DFT results

Within EAM (force field), tetragonal Ti₃Cu₂ in I4/mmm is found to have a lowest optical phonon at the zone centre (negative if imaginary) of 141.2 cm⁻¹. monoclinic BaSrBi₂B₂S₈ in Cm was studied in GGA-PBEsol, where its volume equals 23.0 Å³/atom. Within MN15-L, rhombohedral Li₄SrAs₂ in R3̄m is found to have a mean electron mass of 0.44 m_e. Within SOGGA11, orthorhombic ZnGeN₂ in Pna2₁ (biaxially strained by +2.25% in the (001) plane, cell otherwise fixed) is found to have an energy relative to the unstrained cell of 13.88 meV/atom and a mean in-plane stress, positive in tension of 8.750 GPa. Within HSE06 hybrid DFT, K2H6PbO6 in R-3 is found to have a calculated band gap of 3.79 eV. Within PET-OMat-S (machine-learned potential), tetragonal LuIrSi₃ in I4mm is found to have a volume of 16.8 Å³/atom. Ta5Mo in P-3m1 was studied in r2SCAN meta-GGA, where its lowest optical phonon at the zone centre (negative if imaginary) equals 106.0 cm⁻¹. Within PET-OMAD-S (machine-learned potential), Cu2Ti4SbP5 in Fmm2 is found to have a volume of 14.8 Å³/atom.